Computed values

- Cl6RhV (space group Fdd2): DFT (PBE) net moment 0.00 μB per atom
- Cl6NiRbW (space group P312): r²SCAN+U+rVV10 (remark: the magnetic order is undecided) net moment 0.11 μB per atom